First-principles data

ZnO (P63mc) with Mn on 1.39% of the Zn sites (5.9×10²⁰ cm⁻³), periodic array of neutral dopants, at the undoped r2SCAN lattice, no spin-orbit coupling | LAK on r2SCAN geometries (remark: not checked against measurements) | calculated mean energy of the lowest majority-spin Mn d gap level relative to the VBM 0.080 eV | calculated bottom of the lowest majority-spin Mn d level in the gap (above the valence band edge) 0.07 eV | calculated upper bound of the lowest majority-spin Mn d level within the band gap, measured from the VBM 0.090 eV | percentage occupation of the lowest majority-spin Mn d-derived level in the band gap 100 % | share on Mn of the lowest majority-spin Mn d level in the gap 64 %